ZnCoPu2O8 in Cmmm, no. 65 by r²SCAN+U -> nearest neighbours (Pu–O) 1.90 Å, nearest neighbours (Co–O) 1.94 Å, nearest neighbours (Zn–O) 1.94 Å